Computed values

HSE06 gives the (010) surface of FeCo3Pd3 (space group Imm2) (3.5 Å film) a calculated energy gap of 0.0 eV.
DD-RSH-CAM predicts that CuGa2PSe2 (space group I-4m2) has a calculated energy gap of 1.6 eV.
DD-PBE0 predicts that InGa2AlAs4 (space group C2) has a calculated energy gap of 1.1 eV.
LDA predicts that the (100) surface of InAl8 (space group I4/mmm) (17.6 Å thick) has a calculated energy gap of 0.0 eV.
r2SCAN predicts that PtAuAl2 (space group P21/c) has a calculated energy gap of 0.0 eV.
HSE06 gives the (100) surface of CaAu2GaGe (space group P4/nmm) (8.6 Å film) a calculated energy gap of 0.0 eV.
r2SCAN gives the (0001) surface of Ca3InN3 (space group P63/m) (7.5 Å film) a calculated energy gap of 1.2 eV.
r2SCAN gives ZnCdHg6Te8 (space group Pm) a calculated energy gap of 0.0 eV.
PBEsol predicts that chalcopyrite copper indium diselenide has a calculated energy gap of 0.0 eV. When it is measured, the band gap is 1.04 eV (298 K).
r2SCAN predicts that Hf2Zn2Ga (space group Cmmm) has a calculated energy gap of 0.0 eV.
r2SCAN+rVV10 gives the (110) surface of MgLaNiAl (space group Cmc2_1) (4.0 Å thick) a calculated energy gap of 0.0 eV.
HSE06 gives Ba2Zn3TlSn4 (space group P-4m2) a calculated energy gap of 0.0 eV.
HSE06 predicts that the (100) surface of YCu4Zn2 (space group I4/mmm) (15.9 Å film) has a calculated energy gap of 0.0 eV.
HSE12s predicts that Ge2Ga2Bi2SeS (space group Pm) has a calculated energy gap of 0.4 eV.
LDA predicts that LiLaGe2 (space group Pnma) has a calculated energy gap of 0.0 eV.
r2SCAN predicts that Ca2AlBiO6 (space group P2_1/c) has a calculated energy gap of 2.3 eV.